DFT results

BiTaSe4 (#187), point defect Mg_Bi, -1.5% (0001) epitaxial strain, dopant fraction 1/4 / PBE+D3(BJ) / cell length a: 3.503 Å / length of lattice vector c: 13.25 Å / ⟨d⟩ from the doped site to its 6 NNs: 2.656 Å / ΔV_atom/V_atom: -0.344 %
PtNiSi(100) slab (#119), slab thickness = 5.8 Å / r²SCAN (remark: doubtful: it includes the strain energy of another functional's geometry) / E_surf: 1.6 J/m2